Computed values

ωB97M-V//ωB97X-D3(BJ) gives the gas-phase ion-pair formation e⁻ + InH3(NMe3) → InH3⁻ + NMe3⁺ + e⁻ (remark: not checked against measurements) a thermodynamic threshold energy at 0 K of 8.13 eV.
PBE0-D3(BJ)//ωB97X-D3(BJ) predicts that the gas-phase reaction e + SeHI → SeH + I⁺ + 2e (remark: not checked against measurements) has a thermodynamic threshold energy at 0 K of 12.15 eV.
r2SCAN-D4//ωB97X-D3(BJ) gives the formation of the Ta(SH)⁺/SH⁻ ion pair in electron collisions with free Ta(SH)$_2$ molecules (remark: not checked against measurements; a ground state's spin is unsure) a thermodynamic threshold energy at 0 K of 8.86 eV.
PBE0-D3(BJ)//ωB97X-D3(BJ) gives the gas-phase dissociative ionization e⁻ + AsMe2 → AsMe + CH3⁺ + 2 e⁻ (remark: not checked against measurements) a thermodynamic threshold energy at 0 K of 12.52 eV.
r2SCAN-D4//ωB97X-D3(BJ) predicts that the gas-phase ion-pair formation e⁻ + IrCp(NMe3) → IrCp⁻ + NMe3⁺ + e⁻ (remark: not checked against measurements) has a thermodynamic threshold energy at 0 K of 8.07 eV.
r2SCAN-D4//ωB97X-D3(BJ) gives the gas-phase ion-pair formation e⁻ + HfCl3(StBu) → HfCl3⁻ + StBu⁺ (rearranged) + e⁻ (remark: not checked against measurements) a thermodynamic threshold energy at 0 K of 9.04 eV.
PBE0-D3(BJ)//ωB97X-D3(BJ) gives the gas-phase dissociative ionization e⁻ + MgCl(SMe) → Mg(SMe)⁺ + Cl + 2 e⁻ (remark: not checked against measurements) a thermodynamic threshold energy at 0 K of 11.75 eV.
B2GP-PLYP-D3(BJ)//ωB97X-D3(BJ) predicts that the gas-phase dissociative ionization e⁻ + Si(nPr)(OMe)2 → Si(OMe)2⁺ + nPr + 2 e⁻ (remark: not checked against measurements) has a thermodynamic threshold energy at 0 K of 9.96 eV.
PBE0-D3(BJ)//ωB97X-D3(BJ) gives the gas-phase dissociative electron attachment e⁻ + InH2Me → InHMe⁻ + H (remark: not checked against measurements) a thermodynamic threshold energy at 0 K of 1.69 eV.
CCSD(T)//ωB97X-D3(BJ) predicts that the gas-phase dissociative ionization e⁻ + ZrClBr3 → ZrClBr2 + Br⁺ + 2 e⁻ (remark: not checked against measurements) has a thermodynamic threshold energy at 0 K of 15.87 eV.
PBE0-D3(BJ)//ωB97X-D3(BJ) predicts that the gas-phase dissociative electron attachment e⁻ + MoEtCl3 → MoEtCl2 + Cl⁻ (remark: not checked against measurements) has a thermodynamic threshold energy at 0 K of 0.25 eV.
CCSD(T)//ωB97X-D3(BJ) gives the gas-phase dissociative electron attachment e⁻ + HfMeF → HfF + CH3⁻ (remark: not checked against measurements; the spin-orbit correction may lower a closed shell slightly too much) a thermodynamic threshold energy at 0 K of 2.88 eV.